DFT results

cubic boron arsenide, Cr_B defect, most stable geometry for each charge state | hybrid DFT (HSE06) (remark: a charge isn't stable at this strain; not checked against measurements) | formation energy shift for q = +1 at EF = EV under +2% in-plane biaxial strain on (001), energetically preferred orientation -262 meV
diamond cubic Si (Fd-3m), S on Si's site next to Se on Si's site, in its lowest form at each charge | hybrid DFT (HSE06) (remark: a charge isn't stable at this strain) | formation energy shift for q = 0 under +2% in-plane biaxial strain on (001), energetically preferred orientation -194 meV